* P solute at the (21-31) twin boundary in hexagonal close-packed Ru, solute at the Ru site with the most free volume, 1 atom per 0.93 nm²: DFT-r2SCAN (remark: this method missed its lab check) segregation energy from a substitutional site in bulk Ru (negative if bound) -1.26 eV
* Pca2₁ ZrO2 with 9.38% Pb on cation sites, compensated by vacancies on 4.69% of O sites, cell and ions relaxed to zero stress, single Zr29Pb3O61 SQS cell, single-domain state, 1 along the long axis, 3 along P measured from the fluorite phase: r2SCAN+rVV10 (remark: not checked against measurements) elastic constant C11 300 GPa, elastic constant C22 282 GPa, elastic constant C33 304 GPa, elastic constant C23 92 GPa, elastic constant C13 85 GPa, elastic constant C12 104 GPa
* Al2NiSc (Cmcm): DFT-PBEsol (remark: not checked against measurements) ballistic conductance per area (across the (001) plane) 0.354 ×10¹⁵ S/m², ballistic conductance per area (across the (100) plane) 0.560 ×10¹⁵ S/m², ballistic conductance per area (across the (010) plane) 0.424 ×10¹⁵ S/m², ballistic conductance per area (across the (110) plane) 0.564 ×10¹⁵ S/m², ballistic conductance per area (across the (101) plane) 0.514 ×10¹⁵ S/m², ballistic conductance per area (across the (011) plane) 0.408 ×10¹⁵ S/m²
* Au (Fm-3m, #225), Au-site Te at the (111) ISF, with respect to the same site in the bulk: r2SCAN (VASP) (remark: not checked against measurements) site energy (1.2 Å from the fault's middle, in hexagonal stacking) -0.135 eV, site energy (3.6 Å from the fault's middle, in cubic stacking) -0.068 eV, site energy (6.0 Å from the fault's middle, in cubic stacking) -0.017 eV, site energy (10.7 Å from the fault's middle, in cubic stacking) -0.001 eV
* V_O–N complex near the a-HfO2/a-InGa3Zn2O8 interface, 5.8 Å into the a-HfO2 from interface 1: HISS (remark: one site in one model; a lower structure may be missing; includes a wider rearrangement of the stack; not checked against measurements) passivation reaction energy (negative if exothermic) exchanging atoms with N2 molecules (Fermi level at mid-gap of amorphous InGa3Zn2O8) 0.90 eV, passivation reaction energy (negative if exothermic) from NH3, releasing 3/2 H2 (Fermi level at mid-gap of amorphous InGa3Zn2O8) 2.12 eV
* heavily S-doped GaN (P6₃mc) at a doping level of 9.2×10²⁰ cm⁻³ (2.08% of N replaced), periodic charge-neutral doping, pristine r2SCAN lattice constants, SOC not included: LAK on r2SCAN geometries (remark: the same calculation in HSE06 missed its lab check) calculated change in the band gap on doping (between the host-like band edges) 0.024 eV
* freestanding (100)-oriented rutile TiO2 (P42/mnm) film 3 cation layers thick, pristine surface: r2SCAN+rVV10 (remark: not checked against measurements) spacing between cation layers 1 and 2 (counted from the surface, mean of both faces) 2.248 Å
* SiH4 on the pristine bixbyite Y2O3 (111) surface, adsorbed without dissociation, 0.52/nm²: r2SCAN+rVV10 shortest bond from adsorbate H to surface Y 2.30 Å, shortest bond from adsorbate Si to surface O 1.80 Å, largest change in Si-H bond length on adsorption 0.102 Å
* gas-phase dissociative ionization e⁻ + Ta(NEtMe)3 → Ta(NEtMe)2⁺ (rearranged) + NEtMe + 2 e⁻: ωB97M-V//ωB97X-D3(BJ) (remark: not checked against measurements; a ground state's spin is unsure) thermochemical threshold energy at 0 K 9.18 eV
* ZnMe2 adsorbed on bare α-Al2O3(0001), adsorbed without dissociation, 0.73/nm²: r2SCAN+rVV10 (remark: at best metastable, as a reacted form is lower in r2SCAN+rVV10) shortest bond from adsorbate C to surface Al 2.22 Å, largest change in Zn-C bond length on adsorption 0.018 Å
* gaseous BH2Ph: PBE0-D3(BJ) dipole moment 1.73 D, HOMO energy -7.58 eV, calculated HOMO-LUMO gap 5.56 eV, zero-point energy 293.7 kJ/mol, standard entropy at 298 K 313 J/(mol K), harmonic wavenumber of the strongest infrared band 2571 cm-1
* otherwise bare Si0.25Ge0.75(001)-2×1 surface, biaxially strained by −3.0% to match the in-plane lattice of Si, reaction H* + H* → H2(g) (recombinative desorption) at neighbouring atoms of two dimers in one row (Si-H and Si-H), surface supercell of 2.36 nm²: transition-state theory on HSE06-D3(BJ)//r2SCAN+rVV10 (remark: r2SCAN+rVV10 missed its lab check on barriers; a state with two lone dangling bonds may have a lower, spin-polarized form; one random arrangement of the alloy) log10 of the rate constant of crossing the barrier in s⁻¹ (300 °C) -3.0, log10 of the rate constant of crossing the barrier in s⁻¹ (400 °C) -0.6, log10 of the rate constant of crossing the barrier in s⁻¹ (500 °C) 1.2
* melt-quenched amorphous InGaZnO4 (quench rate 3 K/ps), O atom (bonded to 2 In, 1 Ga and 1 Zn; 2.87 Å from the defect) at an O vacancy holding two H (charge 0; as two H on metals; the missing O was bonded to 2 In and 1 Ga; nearest metals Ga at 1.9 Å, In at 2.0 Å, In at 2.5 Å, Zn at 3.1 Å and Ga at 3.4 Å): LAK on r2SCAN geometries (remark: such values missed their lab check; a learned potential made the glass; the sign means little, as η is near 1) quadrupole coupling C_Q of ¹⁷O 2.25 MHz
* baddeleyite-type HfO2, Ti incorporated on the Hf sublattice (Ti_Hf), charge -2, spin 1, about C1 symmetry, nucleus: O with 2 Hf at 1.97 to 2.04 Å and 1 Ti at 2.14 Å, 2.14 Å from the atom with the most spin: r2SCAN on HSE06 geometries quadrupole coupling eQVzz/h of ¹⁷O 0.43 MHz, net spin on the atom (in its Voronoi cell) 0.041 electrons
* transition state of the gas-phase ligand exchange SiH2I2 + SiH2Cl2 → SiH2ClI + SiH2ClI, singlet pathway: ωB97X-D3(BJ) magnitude of the imaginary frequency 93 cm-1, total Hirshfeld charge on the first reactant's atoms 0.19 e
* single Mo adatom on fcc Co(100): RPBE energy change on exchange with a surface atom -0.441 eV
* *SiHF3 → *SiHF2 + *F on t-MoSi2(112) (tetragonal phase, Si-terminated): harmonic transition-state theory on rev-vdW-DF2 (remark: this method missed its lab check on barriers) log10 of the forward rate constant in s⁻¹ (200 °C) 3.3, log10 of the forward rate constant in s⁻¹ (300 °C) 4.7, log10 of the forward rate constant in s⁻¹ (400 °C) 5.7, log10 of the backward rate constant in s⁻¹ (300 °C, per site at unit coverages) -1.7, log10 of the reaction probability per collision from the gas (300 °C) -8.6
* amorphous Si3N4 with 4.3 NH2 and 4.3 NH per nm², etch step (*N)Si(OH)3 + H2O(g) → *NH + Si(OH)4(g) (H2O breaking the last Si-N back bond; once the site has reacted with 2 H2O), at the Si that starts bonded to O at 1.62, O at 1.64, O at 1.64 and N at 1.75 Å, whose 1.75 Å bond breaks, 1.16 nm² cell: r2SCAN+rVV10 (remark: one patch of a glass that a learned potential made; one site of one small amorphous model; the surface is metastable, as it has a lower form) zero-point correction to the activation barrier (from the adsorbed state) -0.09 eV, zero-point correction to the transition-state energy (relative to the separated reactants) 0.01 eV, zero-point correction to the adsorption energy before reaction 0.09 eV
* H2O + F → HF + OH reaction with all species adsorbed on Ir(111): rev-vdW-DF2 (remark: the saddle is only one stage's, and another may be higher; DFT didn't follow the whole path) O-H distance in the transition state (breaking bond) 2.44 Å, H-F distance in the transition state (forming bond) 0.94 Å, magnitude of the transition state's imaginary frequency (rigid slab) 217 cm-1, net Bader charge on the adsorbate in the transition state -0.44 e, zero-point correction to the forward barrier -0.07 eV
* polar orthorhombic (Pca21) Hf0.5Zr0.5O2 with Sc on 12.5% of the cation sites and compensating vacancies on 3.12% of the O sites, (001) film at 0% biaxial strain, one quasi-random Hf14Zr14Sc4O62 cell, single domain, axis 1 the long one and 3 along the polarization as counted from fluorite: DFT-PBEsol (remark: not checked against measurements) elastic constant C11 326 GPa, elastic constant C22 378 GPa, elastic constant C33 390 GPa, elastic constant C23 130 GPa, elastic constant C13 109 GPa, elastic constant C12 138 GPa
* clean Mo(110), Br atom (bonded to 3 Mo of the surface) of reacted HBr (split into Br (on Mo) and H (on Mo)), θ = 0.89 nm⁻²: PBEsol ΔSCF on r2SCAN+rVV10 geometries (remark: other products may be lower) core-level Br 3d5/2 binding energy (from the Fermi level, calibrated to one measured line) 69.75 eV
* gas-phase dissociative ionization e⁻ + AlMe2(nBu) → AlMe(nBu)⁺ + CH3 + 2 e⁻: PBE0-D3(BJ)//ωB97X-D3(BJ) (remark: not checked against measurements) thermochemical threshold energy at 0 K 9.05 eV
* reaction Rh(acac)* → Rh* + acac* on Al/Rh-terminated RhAl(110), acac: acetylacetonate: RPBE//rev-vdW-DF2 (remark: an earlier saddle may be higher) activation barrier from the adsorbed reactant 0.68 eV
* the gas-phase reaction RuCp2 + Si(OH)4 → Ru(OSi(OH)3)Cp + CpH, second reactant: a molecular model of a silanol, in a model with no Si-H; surface modeled: silica: ωB97M-V//ωB97X-D3(BJ) (remark: not checked against measurements; the saddle lies below the separated products) activation enthalpy at 298 K (from separated reactants, singlet path) 190.0 kJ/mol
* substitutional defect N_Se in an unsupported InSe sheet one monolayer thick: DFT-HSE06 (remark: such sites, shapes and spins missed their lab check) net spin moment (charge -1) 0.0 μB, distance from the N atom to its nearest neighbour, In (charge -1) 2.10 Å, Bader charge of the N atom (charge -1) -1.45 e
* hydrogen-terminated Si(111) surface, reaction SiH3(g) + H* → SiH4(g) (abstraction by a radical) at a surface Si atom, simulation cell of area 1.15 nm²: HSE06-D3(BJ)//r2SCAN+rVV10 (remark: r2SCAN+rVV10 missed its lab check on barriers; no saddle was found) overall barrier (largest rise from any state to a later one, desorption included) 0.23 eV
* gas-phase dissociative ionization e⁻ + ZrCl4(py) → ZrCl4 + pyridine⁺ + 2 e⁻, py: pyridine: B2GP-PLYP-D3(BJ)//ωB97X-D3(BJ) (remark: not checked against measurements) thermochemical threshold energy at 0 K 10.20 eV
* C2H2 adsorbed on bare Cu(111), coverage 1.14 per nm², intact: r2SCAN+rVV10 (remark: some Bader basins are ill defined) net Bader charge on the adsorbate -0.71 e
* am-Ga2O3, Ga atom (bonded to 5 O; 2.77 Å from the defect) at interstitial H (charge +1; as a hydroxyl; nearest metals Ga at 2.3 Å, Ga at 2.4 Å, Ga at 2.4 Å, Ga at 2.8 Å and Ga at 3.0 Å): LAK on r2SCAN geometries (remark: such values missed their lab check; a learned potential made the glass) quadrupole coupling C_Q of ⁷¹Ga -12.8 MHz
* the gas-phase dissociative electron attachment e⁻ + In(OAc)2 → In(OAc)⁻ + OAc: B2GP-PLYP-D3(BJ)//ωB97X-D3(BJ) (remark: not checked against measurements) thermochemical threshold energy at 0 K 1.83 eV
* amorphous In-Ga-Zn-O (In:Ga:Zn = 3:2:1), O atom (bonded to 2 In, 1 Ga and 1 Zn at 1.86 to 2.23 Å), pristine, quenched model 1: DFT-r2SCAN (remark: such values missed their lab check; a learned potential made the glass) quadrupole coupling C_Q of ¹⁷O -1.46 MHz, field-gradient asymmetry η 0.87
* gas-phase reaction Ti(CH3CH(CH3)O)4 → Ti(CH3CH(CH3)O)3(CH3CHO) + CH3: PBE0-D3(BJ) (remark: not checked against measurements) reaction enthalpy at 298 K 335.6 kJ/mol, reaction entropy at 298 K and 1 bar 198 J/(mol K)